According to Meep, on r²SCAN with the gap of HSE06, Ni1 P4 Si3 (Pmc21) has a wire-grid extinction ratio (ER) at λ = 365 nm of 47.1 dB and an optical transmission through the wire-grid polarizer (WGP) at 365 nm of 61 %.
According to Meep, on r²SCAN+rVV10 with the gap of HSE06, Ge3 S1 Se2 (Pnma) has a wire-grid extinction ratio (ER) at λ = 365 nm of 36.0 dB and an optical transmission through the wire-grid polarizer (WGP) at 365 nm of 60 %.
At the Meep, on PBEsol level, O3 Si1 Sn5 (P21) (gap: HSE06, wavelength: 365, period: 100, width: 30, height: 150) shows a wire-grid extinction ratio (ER) at λ = 365 nm of 29.9 dB and an optical transmission through the wire-grid polarizer (WGP) at 365 nm of 66 %.
According to Meep, on r²SCAN with the gap of HSE06, As2 Co1 Ni1 Sc1 Ti1 (R3m) has a wire-grid extinction ratio (ER) at λ = 365 nm of 49.3 dB and an optical transmission through the wire-grid polarizer (WGP) at 365 nm of 59 %.
At the Meep, on r²SCAN level, Ga10 Pt3 Ru3 (P-4n2) shows a wire-grid extinction ratio (ER) at λ = 365 nm of 43.7 dB and an optical transmission through the wire-grid polarizer (WGP) at 365 nm of 62 %.
At the Meep, on r²SCAN with the gap of HSE06 level, Co1 Hf2 Mg1 Ni2 Sb3 (I-4m2) shows a wire-grid extinction ratio (ER) at λ = 365 nm of 51.6 dB and an optical transmission through the wire-grid polarizer (WGP) at 365 nm of 60 %.
According to Meep, on r²SCAN with the gap of HSE06, galena (PbS) (Fm-3m) (gap: HSE06, wavelength: 365, period: 50, width: 15, height: 150) has a wire-grid extinction ratio (ER) at λ = 365 nm of 47.3 dB and an optical transmission through the wire-grid polarizer (WGP) at 365 nm of 78 %.
At the Meep, on r²SCAN level, Cu1 Ru1 Se4 (P21/c) shows a wire-grid extinction ratio (ER) at λ = 365 nm of 31.7 dB and an optical transmission through the wire-grid polarizer (WGP) at 365 nm of 65 %.
According to Meep, on r²SCAN with the gap of HSE06, Ca3Al2Sb4 (Pnnm) has a wire-grid extinction ratio (ER) at λ = 365 nm of 61.0 dB and an optical transmission through the wire-grid polarizer (WGP) at 365 nm of 58 %.
According to an index that was given by hand, Ru2 Sn1 Zr1 (Fm-3m) (gap: HSE06, wavelength: 365, period: 100, width: 30, height: 150) (remark: a lower bound, with an index that was given by hand) has a wire-grid extinction ratio (ER) at λ = 365 nm of 67.6 dB.
According to Meep, on r²SCAN, Ba1 Si1 Zn1 (P4/nmm) has a wire-grid extinction ratio (ER) at λ = 365 nm of 31.9 dB and an optical transmission through the wire-grid polarizer (WGP) at 365 nm of 66 %.
At the Meep, on r²SCAN level, Al4 Fe2 Si2 Sr1 (P4/mmm) shows a wire-grid extinction ratio (ER) at λ = 365 nm of 29.3 dB and an optical transmission through the wire-grid polarizer (WGP) at 365 nm of 65 %.
According to Meep, on r²SCAN with the gap of HSE06, Ag3 Ge3 P6 Si1 Sn1 (Cm) has a wire-grid extinction ratio (ER) at λ = 365 nm of 65.7 dB and an optical transmission through the wire-grid polarizer (WGP) at 365 nm of 57 %.
At the an index that was given by hand level, Os2 Sc1 Ta1 (Fm-3m) (gap: HSE06, wavelength: 365, period: 100, width: 30, height: 150) (remark: with an index that was given by hand) shows a wire-grid extinction ratio (ER) at λ = 365 nm of 47.4 dB, an optical transmission through the wire-grid polarizer (WGP) at 365 nm of 59 %, a n_film(365 nm) of 4.06 and a 365 nm k value of the film of 3.35.
At the Meep, on r²SCAN with the gap of HSE06 level, La1 Li3 Sb2 (P-3m1) shows a wire-grid extinction ratio (ER) at λ = 365 nm of 26.4 dB and an optical transmission through the wire-grid polarizer (WGP) at 365 nm of 66 %.
At the Meep, on r²SCAN level, Sc2 Se1 Te3 Tl2 (R-3m) (gap: own, wavelength: 365, period: 100, width: 30, height: 150) shows a wire-grid extinction ratio (ER) at λ = 365 nm of 44.0 dB and an optical transmission through the wire-grid polarizer (WGP) at 365 nm of 61 %.